First-principles data

hexagonal TiMoSe₄ (No. 187) (under +1.5% shear between [0001] and [112̄0]) was studied in rev-vdW-DF2 (remark: doubtful), where its density of states N(E) averaged over approximately EF ± 0.2 eV equals 0.223 states/eV per atom.
Within PBEsol, tetragonal MnAu₂ (No. 139) is found to have a density of states N(E) averaged over approximately EF ± 0.2 eV of 0.312 states/eV per atom, an average electron speed at the Fermi level of 8.156 10⁵ m/s, a spin polarization ratio near the Fermi energy of 0.45 % and a largest atomic spin magnetic moment of 3.713 μ_B. Measurements on it find an ordered moment of 3.04 μB (tetragonal, for Mn, 290 K).
orthorhombic HfZrNbN₃ (No. 44) was studied in PBEsol, where its density of states N(E) averaged over approximately EF ± 0.2 eV equals 0.318 states/eV per atom.
hexagonal WP (tungsten phosphide) (No. 187) was studied in PBEsol, where its density of states N(E) averaged over approximately EF ± 0.2 eV equals 0.379 states/eV per atom and its average electron speed at the Fermi level equals 6.872 10⁵ m/s.
Within r²SCAN, orthorhombic ReAg (No. 65) is found to have a density of states N(E) averaged over approximately EF ± 0.2 eV of 0.685 states/eV per atom and an average electron speed at the Fermi level of 6.203 10⁵ m/s.
WMoO5 (Amm2) (+3.6% biaxial strain in the (001) plane, other dimensions held) was studied in revTPSS, where its density of states N(E) averaged over approximately EF ± 0.2 eV equals 0.408 states/eV per atom.
Within r²SCAN, cubic Fe₇Co (No. 229) (-2% equibiaxial strain in (001)) is found to have a density of states N(E) averaged over approximately EF ± 0.2 eV of 0.610 states/eV per atom, a spin polarization ratio near the Fermi energy of -59.70 %, a largest atomic spin magnetic moment of 2.720 μ_B, a strain energy of 5.808 meV per atom and a mean in-plane normal stress in the tension-positive convention of -4.181 GPa.
Within LDA, cubic TiRu₂Al (No. 225) (in the TiNi₂Al lattice) is found to have a density of states N(E) averaged over approximately EF ± 0.2 eV of 0.792 states/eV per atom and an average electron speed at the Fermi level of 3.737 10⁵ m/s.
Within TPSS, rhombohedral MoCoAl₄ (No. 166) is found to have a density of states N(E) averaged over approximately EF ± 0.2 eV of 0.554 states/eV per atom.
orthorhombic TaNb₂C₃ (No. 71) (-0.75% uniaxial deformation along [001]) was studied in LAK, where its density of states N(E) averaged over approximately EF ± 0.2 eV equals 0.313 states/eV per atom.
Within RPBE, trigonal Al₂B₂N₃Sb (No. 156) (under 20 GPa pressure) is found to have a density of states N(E) averaged over approximately EF ± 0.2 eV of 0.142 states/eV per atom.
Within PBEsol, tetragonal Sn₂FeNbO₆ (No. 123) is found to have a density of states N(E) averaged over approximately EF ± 0.2 eV of 0.337 states/eV per atom, a spin polarization ratio near the Fermi energy of -53.49 % and a largest atomic spin magnetic moment of 2.714 μ_B.